r²SCAN on HSE06 geometries gives As_Ga-Sn_Ga in ZB gallium(III) arsenide (charge 0, spin 1/2, about Cs symmetry, nucleus: As with 4 Ga at 2.44 to 2.45 Å, 5.57 Å from the atom with the most spin, mean of 2 alike) (remark: the isotropic part lacks core polarization; in a test radical the isotropic part was over 25% off the all-electron value) a Fermi contact hyperfine constant of ⁷⁵As of 52.6 MHz and an axial hyperfine interaction parameter b for ⁷⁵As (where A∥ = a + 2b) of 4.16 MHz.